Calculated properties

With HSE06 (relaxed in HSE06), we obtain for O₂ as a molecular interstitial in an amorphous oxide with cation composition Ga:Zn = 1:1 (adjacent to a void, where the 0 charge state is a spin-triplet O₂ molecule with one O coordinated to Zn at 2.36 Å and the other to no cation) (remark: a learned potential made the glass; not checked against measurements, and a related check on crystals missed; one site in one model) a transition level ε(0/2-) measured down from the CBM of 0.95 eV, a transition level ε(0/-) measured down from the CBM of 1.08 eV and a transition level ε(-/2-) measured down from the CBM of 0.82 eV.